Simulation summary

According to r2SCAN, Am3 Si4 (#71) has a mean Bader charge (Am) of 1.05 e and a mean Bader charge (Si) of -0.78 e. At the r2SCAN level, B2 Ni1 Rh5 Sc2 (#127) shows a mean Bader charge (Sc) of 1.64 e, a mean Bader charge (Ni) of 0.09 e, a mean Bader charge (Rh) of -0.63 e and a mean Bader charge (B) of -0.12 e.